DFT results

We ran DFT-HSE06 on oxygen interstitial (O_i) in low-density amorphous InGaZnO4, density 5.53 g/cc (at a site where it rests at charge 0 as a peroxide ion, with O bonded to Zn at 2.05 Å, Zn at 2.05 Å, Zn at 2.35 Å, and O bonded to Zn at 2.14 Å, In at 2.20 Å, In at 2.26 Å, Fermi level at the conduction band minimum, against ½O2) (remark: a learned potential made the glass; not checked against measurements, and a related check on crystals missed; a single hole may be bound too weakly; one site in one model) and found that its formation energy (charge -1) is 0.28 eV. When the reaction O-H* + Ru(EtCp)2 → O-Ru(EtCp)* + EtCpH (Ru(EtCp)2 = bis(ethylcyclopentadienyl)ruthenium) at a full inhibitor layer of (dimethylamino)trimethylsilane (bound by SiMe3(NMe2) + H* → SiC3H9* + C2H7N; 2.5 per nm²) on (101) surface of α-cristobalite SiO2 with 4.9 single Si-OH groups per nm² (1.63 nm² periodic slab model) is calculated with HSE06-D3(BJ)//r²SCAN+rVV10 (remark: not checked against measurements; a higher saddle may lie on the way), the transition-state energy (relative to the separated reactants) is 3.34 eV and the activation barrier (from the adsorbed state) is 4.03 eV. We ran r²SCAN+rVV10 on Zr-doped SrTiO3 perovskite (4 Zr replacing Ti per 8 f.u.) (one SQS supercell, lattice and ions fully relaxed) (remark: not checked against measurements) and found that its energy relative to 0.5 perovskite SrTiO3 + 0.5 perovskite SrZrO3 is 93.1 meV per formula unit. When the reaction HfCl4 → HfCl3* + Cl* at a full inhibitor layer of (dimethylamino)trimethylsilane (bound by SiMe3(NMe2) → SiC4H12N* + CH3*; 0.9 per nm²) on clean, unfunctionalized surface of amorphous Al2O3 (1.11 nm² periodic slab model) is calculated with r²SCAN+rVV10 (remark: not checked against measurements; an unconfirmed saddle; one patch of a glass that a learned potential made), the transition-state energy (relative to the separated reactants) is -1.58 eV, the activation barrier (from the adsorbed state) is 0.85 eV and the shift of the transition-state energy by the inhibitor (inhibited less uninhibited surface, each at its best site) is 1.03 eV. We ran r²SCAN+rVV10 on rock salt Al0.75Sc0.25N with Ca on 2.08% of the cation sites and Zr on 2.08% of the cation sites (stress-free, one quasi-random Al34Sc12ZrCaN48 cell) and found that its effective coordination number of Al is 5.8, its mean bond length of Al is 2.066 Å, its effective coordination number of Sc is 5.9, its mean bond length of Sc is 2.161 Å, its effective coordination number of Ca is 5.9 and its mean bond length of Ca is 2.231 Å. We ran r²SCAN+rVV10 on the reaction Si3H8(g) + H* → Si2H5* + SiH4(g) (exchange with a surface group; the molecule's Si atom gives one of its own H atoms to the leaving group, and takes the surface's) at a surface Si atom on (111)-oriented Si surface capped with H atoms (computational cell spanning 1.15 nm^2) (remark: its k-points omit Γ, so the gap may be too wide) and found that its highest occupied level of the slab (before the step, relative to vacuum) is -5.00 eV, its lowest unoccupied level of the slab (before the step, relative to vacuum) is -3.74 eV, its highest occupied level of the slab (after the step, with any gaseous product gone, relative to vacuum) is -5.00 eV and its lowest unoccupied level of the slab (after the step, with any gaseous product gone, relative to vacuum) is -3.73 eV. When PH3 adsorbed on Ge(100)-(2×1), with one OH and one H on each dimer, and every OH on the same side of the row (coverage 0.78 per nm², intact) is calculated with r²SCAN+rVV10, the shortest nonbonded distance from adsorbate P to surface H is 2.43 Å and the largest change in P-H bond length on adsorption is -0.008 Å. We ran LDA on r²SCAN+rVV10 geometries on the 180° (010) wall between ferroelectric domains of Pca21 orthorhombic HfO2 (with the tetragonal pattern reversed and the polar layers shifted by half a cell, at +2% biaxial strain across the polar axis) (remark: not checked against measurements) and found that its wall energy is 332.6 mJ/m². When a C atom (bonded to 2 H and C, and to 3 Mo of the surface) of intact adsorbed C2H4 on Mo(110), with half a layer of O in threefold hollows (2×1) (coverage 0.89 per nm²) is calculated with PBEsol ΔSCF on r²SCAN+rVV10 geometries (remark: a bond of the surface opens), the core-level C 1s binding energy (from the Fermi level, calibrated to one measured line) is 284.16 eV. We ran r²SCAN-D4//ωB97X-D3(BJ) on dissociative electron ionisation of an isolated SiH2Cl molecule giving neutral SiH2, Cl⁺ and 2 outgoing electrons (remark: not checked against measurements) and found that its thermochemical threshold energy at 0 K is 17.07 eV. When the reaction Ti(N(CH3)2)2(NH)* → Ti(N(CH3)2)(NH)* + N(CH3)2* on N/Ti-terminated TiN(100) is calculated with r²SCAN+rVV10//rev-vdW-DF2 (remark: the same calculation in rev-vdW-DF2 missed its lab check), the activation barrier from the adsorbed reactant is 1.88 eV. We ran ωB97X-D3(BJ) on the product complex of the gas-phase protolysis Ti(N(CH3)2)3Cp + HCl → Ti(N(CH3)2)2CpCl + HN(CH3)2 (calculated as a singlet) and found that its entropy at 298 K and 1 bar relative to the separated reactants is -174.8 J/(mol K) and its total Hirshfeld charge on the first reactant's atoms is 0.23 e. When YRu2Si2 (I4/mmm) ((110) top surface, current in that plane and perpendicular to [1-11], single crystal with fully diffuse surfaces) is calculated with r²SCAN + a Boltzmann size-effect model (remark: not checked against measurements; its bulk resistivity comes from a calculation that missed its lab check), the thin-film resistivity at 295 K (5 nm thick) is 25.3 μΩ cm, the thin-film resistivity at 295 K (10 nm thick) is 20.9 μΩ cm and the thin-film resistivity at 295 K (20 nm thick) is 18.6 μΩ cm. We ran DFT-HSE06 on V_O with 2 added H near the a-Al2O3/a-In3GaZn2O8 interface (within non-crystalline In3GaZn2O8, 2.6 Å from interface no. 1) (remark: one site in one model; the defect moves or rebonds away from this site; a lower structure may be missing; the passivant doesn't stay bonded at the defect; an unsure charge correction; not checked against measurements) and found that its binding energy (positive if bound) relative to 2 free H atoms (Fermi level at the VBM of amorphous In3GaZn2O8) is 9.79 eV and its binding energy (positive if bound) relative to 2 free H atoms (Fermi level at mid-gap of amorphous In3GaZn2O8) is 7.53 eV. We ran DFT-r2SCAN on the (11-20) facet of silicon nitride (Si3N4) (No. 176) (β-Si3N4-type structure, 19.0 Å slab, relaxed in the 1×1 cell, a cut that shares one atomic plane's atoms between the two sides, with N outermost on both sides, for the Si atom 0.93 Å below the outermost atom) and found that its outward displacement from the bulk site is -0.95 Å, its lateral displacement from the bulk site is 1.05 Å, its Bader charge is 3.08 e and its shortest Si-N distance is 1.678 Å. When the splitting of adsorbed SiF into fluorine and silicon adatoms on the NiSi(111) face with a mixed nickel and silicon termination is calculated with optB88-vdW//rev-vdW-DF2 (remark: not checked against measurements), the reaction energy (each species adsorbed separately) is -0.40 eV.